Cs2SnClBr5 (No. 107) | DFT (r2SCAN) | formation energy -1.61 eV/atom
Bi2PbO5 (No. 36) | DFT (PBEsol) | formation energy -1.11 eV/atom
CsNa2NbSe4 (No. 121) | DFT (PBEsol) | formation energy -0.98 eV/atom
UPtSn (No. 189) | DFT (r2SCAN) | formation energy -0.75 eV/atom